Simulation summary

| formula | symmetry | system | method | remark | result |
|---|---|---|---|---|---|
| Ba2MgIr4Ge4 | Cmcm | r2SCAN structure, axes b < a < c | LAK + Boltzmann transport with a constant mean free path | not checked against measurements | transverse Lorentz-force magnetoresistance Δρ/ρ (mean over three axes, B × MFP = 100 T nm) 3.5 %; transverse Lorentz-force magnetoresistance Δρ/ρ (mean over three axes, B × MFP = 1000 T nm) 95 %; ordinary (orbital) longitudinal magnetoresistance averaged over three axes at a field–mean-free-path product of 100 T nm 2.2 %; ordinary (orbital) longitudinal magnetoresistance averaged over three axes at a field–mean-free-path product of 1000 T nm 39 % |
| H-covered Si(001)-2×1 | - | reaction SiH4(g) + H* → SiH3* + H2(g) (exchange with a surface group; the molecule's Si atom gives one of its own H atoms to the leaving group, and takes the surface's) at a surface Si atom, 2.36 nm² cell | r2SCAN+rVV10 | not checked against measurements | E_ads before reaction (negative = bound) -0.19 eV; overall reaction energy, from separated reactants to separated products -0.17 eV; energy of the adsorbed products relative to the separated reactants, before desorption -0.19 eV; energy of desorption of the gaseous product 0.02 eV |